Computed values

r2SCAN meta-GGA run on BiRhTe (210) surface (P2₁3) finished: surface energy per unit area = 0.97 J m⁻²
r2SCAN meta-GGA run on alpha-ZnMoO₄ (011) surface finished: surface energy per unit area = 0.40 J m⁻²
r2SCAN meta-GGA run on ScAlSi (P-62m), (10-10) surface finished: surface energy per unit area = 1.29 J m⁻²
r2SCAN meta-GGA run on Sr₂CaSn₂N₂ (100) surface (P2₁/m) finished: surface energy per unit area = 0.58 J m⁻²